Computed values

Within DFT (r2SCAN), interstitial B in TiSi2 (Cmcm) (under 1 bar each of B2H6 and H2, if no compound forms) (remark: not checked against measurements) is found to have a log10 of the boron solubility (atoms per host atom) at 100 °C of -25.8, a log10 of the boron solubility (atoms per host atom) at 400 °C of -12.3 and a log10 of the boron solubility (atoms per host atom) at 800 °C of -5.9.